Computed values

Task: estimate the DFT-PBEsol result for ordered Sn0.25Si0.625Ge0.125 in Pm.
Answer: bulk elastic modulus 73 GPa

Q: What does DFT-PBEsol give for CsRbK2Au2Sb2 in Pm (ε_biax = -1.5% in the (001) plane, all other strains zero)?
A: The strain energy is 1.801 meV per atom and the average of the two in-plane principal stresses (tension taken as positive) is -0.560 GPa.

Q: What does DFT-r2SCAN give for CsBiSTe in R3m?
A: The mean atomic volume is 35.8 Å³ per atom.

Task: estimate the WC result for LiRbHgTe in F-43m.
Answer: mean atomic volume 30.4 Å³ per atom

Task: estimate the DFT (LDA) result for HfPbO4 in Pmmm (remark: doubtful: it includes the strain energy of another functional's geometry).
Answer: formation enthalpy -2.48 eV per atom

Q: What does DFT-HSE06 give for WTi3C4 in I4/mmm?
A: The formation enthalpy is -0.83 eV per atom.

Q: What does MN12-SX give for ordered Ba0.5Sr0.5O in P4/mmm?
A: The calculated bandgap energy is 3.37 eV.

Q: What does DFT-PBEsol give for Y2Ag2TeSSe2 in Cm (remark: doubtful)?
A: The mean electronic dielectric constant ε∞ is 10.18 and the direction-averaged n(0) is 3.191.

Q: What does DFT-PBEsol give for ZnGeN2 in R-3m?
A: The lowest optical-branch frequency at the BZ center (negative for an imaginary mode) is 91.39 cm⁻¹.

Q: What does vdW-DF2 give for CaMg2WO6 in R3?
A: The largest normal-mode wavenumber at the simulation cell's Brillouin-zone center is 737.0 cm⁻¹.

Q: What does DFT-PBEsol give for Hg2Mn3S2Te3 in R3m (at the lattice parameters of Hg2Zn3S2Te3)?
A: The total magnetic moment per atom is 1.45 μB per atom.

Task: estimate the vdW-DF3-opt2 result for NaGeSb in P3m1.
Answer: formation enthalpy -0.19 eV per atom

Task: estimate the DFT-HSE06 result for Ca2ZnF6 in P-3m1.
Answer: calculated bandgap energy 7.63 eV

Task: estimate the DFT-PBEsol result for CuScAl4O8 in R3m.
Answer: formation enthalpy -2.77 eV per atom

Task: estimate the r2SCAN+D3(BJ)-ATM result for GaAlNAs in P3m1 (at 6 gigapascals).
Answer: DOS near EF (about ±0.2 eV) 0.107 states/eV per atom, free-carrier plasma energy averaged over all directions 2.380 eV, basal-plane Drude plasma energy ħω_p 2.574 eV, Drude plasma frequency for light polarized along c 1.935 eV, product of resistivity and electron mean free path, averaged over directions 48.89 10⁻¹⁶ Ω m² and in-plane ρ0 × λ (⊥ c) 39.74 10⁻¹⁶ Ω m²

Task: estimate the r2SCAN+rVV10 result for CaGa2P2O7 in R32.
Answer: mean atomic volume 14.5 Å³ per atom